First-principles data

Si(111), with one F on each top Si atom, etch step (*Si)SiF3 + HCl(g) → *SiH + SiClF3(g) (HCl breaking the last Si-Si back bond; once the site has reacted with 2 F2), 1.15 nm² cell / rev-vdW-DF2//r²SCAN+rVV10 (remark: not checked against measurements; an adsorbed atom starts beneath the surface; may include the relief of strain in an etched pit; other bonds change too) / E(adsorbed products) − E(separated reactants) -1.07 eV